r2SCAN+rVV10 predicts that LiGeTe2 (P2/m) has a crystallographic density Dx of 4.98 g/cm³, an energy above the convex hull of competing phases of 22 meV/atom and an atomisation energy per atom of 3.13 eV/atom. Measurements on LiGeTe2 (triclinic) find a density of 4.9 g/cm³ (X-ray density). r2SCAN predicts that Mn2TiGa (Fm-3m) has a crystallographic density Dx of 6.63 g/cm³, an energy above the convex hull of competing phases of 15 meV/atom, an atomisation energy per atom of 3.77 eV/atom and a DOS(EF) of 0.69 per eV per atom. r2SCAN+rVV10 predicts that TiCoZnSb2 (P21/m) has a crystallographic density Dx of 6.51 g/cm³, an energy above the convex hull of competing phases of 161 meV/atom, an atomisation energy per atom of 3.70 eV/atom and a DOS(EF) of 0.26 per eV per atom. r2SCAN+rVV10 predicts that Sn(OH)Br (P4_2/nmc) has a crystallographic density Dx of 4.19 g/cm³, an energy above the convex hull of competing phases of 29 meV/atom and an atomisation energy per atom of 3.59 eV/atom. r2SCAN predicts that SrCaNi2O4 (I4/mmm) (spin polarization neglected) has a crystallographic density Dx of 5.34 g/cm³, an atomisation energy per atom of 5.09 eV/atom and a DOS(EF) of 0.573 per eV per atom. r2SCAN gives K2AlSiB6 (R3m) a crystallographic density Dx of 2.35 g/cm³, an energy above the convex hull of competing phases of 177 meV/atom and an atomisation energy per atom of 4.65 eV/atom. r2SCAN+rVV10 predicts that BaHg3Fe2Os2O12 (Pn-3) has a crystallographic density Dx of 9.98 g/cm³, an energy above the convex hull of competing phases of 61 meV/atom and an atomisation energy per atom of 4.58 eV/atom. r2SCAN predicts that Heusler Ni2VAl has a crystallographic density Dx of 6.83 g/cm³, an energy above the convex hull of competing phases of 40 meV/atom, an atomisation energy per atom of 4.79 eV/atom and a DOS(EF) of 0.76 per eV per atom. r2SCAN predicts that Sc2Fe3Ge2Si3 (P4/mnc) has a crystallographic density Dx of 5.79 g/cm³, an energy above the convex hull of competing phases of 85 meV/atom, an atomisation energy per atom of 4.82 eV/atom and a DOS(EF) of 0.40 per eV per atom. r2SCANh predicts that La4NiMn3O12 (R-3) has a crystallographic density Dx of 6.87 g/cm³. r2SCAN+U gives Cu2Be7O9 (P-4b2) a crystallographic density Dx of 4.15 g/cm³ and an energy above the convex hull of competing phases of 48 meV/atom. r2SCAN+U gives GdCuO3 (R-3c) a crystallographic density Dx of 8.21 g/cm³ and an energy above the convex hull of competing phases of 85 meV/atom. r2SCAN predicts that IrSbTe (P2_13) has a crystallographic density Dx of 10.95 g/cm³, an energy above the convex hull of competing phases of -89 meV/atom and an atomisation energy per atom of 4.45 eV/atom. Experiment gives it a density of 11.2 g/cm³ (pyrite type, 298 K, ordered, X-ray density). r2SCAN predicts that Mn3Ag (Cmcm) has a crystallographic density Dx of 7.16 g/cm³, an atomisation energy per atom of 3.06 eV/atom and a DOS(EF) of 0.58 per eV per atom. r2SCAN predicts that Ca2La2O5 (P21/c) has a crystallographic density Dx of 5.06 g/cm³, an energy above the convex hull of competing phases of 61 meV/atom and an atomisation energy per atom of 6.33 eV/atom. r2SCAN predicts that Mn2IrPd2 (Cmmm) has a crystallographic density Dx of 11.92 g/cm³, an energy above the convex hull of competing phases of 173 meV/atom, an atomisation energy per atom of 4.64 eV/atom and a DOS(EF) of 0.52 per eV per atom. r2SCAN+U predicts that Cu2FeRh3O7 (P63/mmc) has a crystallographic density Dx of 6.72 g/cm³ and an energy above the convex hull of competing phases of 27 meV/atom. r2SCAN predicts that InWN3 (C2/c) has a crystallographic density Dx of 8.35 g/cm³, an energy above the convex hull of competing phases of 77 meV/atom and an atomisation energy per atom of 5.19 eV/atom. r2SCAN+rVV10 gives Mn2Nb9S6 (P-62m) a crystallographic density Dx of 6.11 g/cm³, an energy above the convex hull of competing phases of 46 meV/atom, an atomisation energy per atom of 5.89 eV/atom and a DOS(EF) of 0.52 per eV per atom. r2SCAN predicts that BaIrO5 (P-1) has a crystallographic density Dx of 7.02 g/cm³, an energy above the convex hull of competing phases of 127 meV/atom and an atomisation energy per atom of 4.63 eV/atom. r2SCAN predicts that W2Fe21B6 (Fm-3m) has a crystallographic density Dx of 8.81 g/cm³, an energy above the convex hull of competing phases of 53 meV/atom, an atomisation energy per atom of 5.32 eV/atom and a DOS(EF) of 0.43 per eV per atom. r2SCAN predicts that chromium gallium carbide (Cr2GaC) (P6_3/mmc) has a crystallographic density Dx of 6.50 g/cm³, an energy above the convex hull of competing phases of -39 meV/atom, an atomisation energy per atom of 4.46 eV/atom and a DOS(EF) of 0.37 per eV per atom. As measured, Cr2GaC (P63/mmc) has a density of 6.81 g/cm³ (theoretical density from lattice parameters). r2SCAN gives magnesium pyroborate (Mg2B2O5) (P-1) a crystallographic density Dx of 2.94 g/cm³, an energy above the convex hull of competing phases of -19 meV/atom and an atomisation energy per atom of 6.17 eV/atom. Experiment gives Mg2B2O5 (P-1) a density of 2.92 g/cm³ (triclinic). r2SCAN gives In5AlO4 (C2/m) a crystallographic density Dx of 6.69 g/cm³, an atomisation energy per atom of 4.26 eV/atom and a DOS(EF) of 0.142 per eV per atom. r2SCAN+rVV10 gives Zr2PtSb4 (Pm) a crystallographic density Dx of 9.04 g/cm³, an energy above the convex hull of competing phases of 91 meV/atom, an atomisation energy per atom of 4.84 eV/atom and a DOS(EF) of 0.33 per eV per atom. r2SCAN gives SrY2BiSe6 (P63/mcm) a crystallographic density Dx of 4.84 g/cm³, an energy above the convex hull of competing phases of 119 meV/atom, an atomisation energy per atom of 4.33 eV/atom and a DOS(EF) of 0.49 per eV per atom. r2SCAN gives Ti2Si5 (Cmcm) a crystallographic density Dx of 3.57 g/cm³, an energy above the convex hull of competing phases of 224 meV/atom, an atomisation energy per atom of 4.92 eV/atom and a DOS(EF) of 0.33 per eV per atom. r2SCAN gives Mn4Ni2Pt2B (P4/mmm) a crystallographic density Dx of 10.52 g/cm³, an energy above the convex hull of competing phases of 207 meV/atom, an atomisation energy per atom of 4.74 eV/atom and a DOS(EF) of 0.41 per eV per atom. r2SCAN predicts that BaLaO2 (R-3m) has a crystallographic density Dx of 6.75 g/cm³, an energy above the convex hull of competing phases of 61 meV/atom, an atomisation energy per atom of 5.85 eV/atom and a DOS(EF) of 0.34 per eV per atom. r2SCAN gives Zr3Re3Si2B (P-62m) a crystallographic density Dx of 10.90 g/cm³, an energy above the convex hull of competing phases of 73 meV/atom, an atomisation energy per atom of 6.86 eV/atom and a DOS(EF) of 0.54 per eV per atom. r2SCAN+rVV10 gives AgAu2NpSe6 (C2/m) a crystallographic density Dx of 8.53 g/cm³, an energy above the convex hull of competing phases of 142 meV/atom, an atomisation energy per atom of 3.62 eV/atom and a DOS(EF) of 0.33 per eV per atom. r2SCAN predicts that Mg2NiRh5B2 (P4/mbm) has a crystallographic density Dx of 8.58 g/cm³, an energy above the convex hull of competing phases of -32 meV/atom, an atomisation energy per atom of 5.26 eV/atom and a DOS(EF) of 0.37 per eV per atom.